Cs2PdCl6 (Fm-3m) by LDA+SOC (remark: doubtful) -> hole effective mass mh* harmonically averaged over directions 1.877 m0